Computed values

crystal; space group; expt.; functional; result
zircon (ZrSiO4); -; band gap 6.5 eV (body-centred tetragonal, approximate); r2SCAN meta-GGA; theoretical E_gap 5.23 eV
Cs3RbN6Cl2; P4; -; PET-OMat-S (machine-learned potential); lowest Γ-point phonon frequency excluding acoustic modes (imaginary reported as negative) -70.19 cm-1
ordered Ta0.25Nb0.75N; Cmm2, no. 35; -; HSE06 hybrid DFT; DOS within ~0.2 eV of EF 0.025 states/eV per atom
ordered Mg0.25Cd0.75Se; Cm, no. 8; -; revM11; theoretical E_gap 6.33 eV